DFT results

We ran GGA-PBEsol on a (11-20)-oriented CaV₂As₂ surface (space group P-3m1) (5.9 Å film) and found that its work function φ is 3.69 eV.

We ran HSE06@PBE on a neutral S-on-Te antisite defect (site 3 of 4) in BiSb₃S₂Te₄ (space group Cm) (30-atom cell) and found that its theoretical largest spacing between adjacent energy levels near the Fermi level is 0.613 eV and its theoretical highest occupied to lowest unoccupied eigenvalue gap is 0.613 eV.